Computed values

Er3GaS6 [Cmc21], temperature: 300 by r2SCAN -> κL along the highest-κ direction at room temperature (r2SCAN, BTE) 3.54 W/m-K, κL (avg., isotopically pure, 300 K, r2SCAN-BTE) 3.20 W/m-K, τ_4ph⁻¹/τ_tot⁻¹ for heat-carrying modes (r2SCAN-BTE, T = 300 K) 5 %, phonon mean free path at 50% cumulative lattice thermal conductivity at room temperature (BTE, r2SCAN) 65.3 nm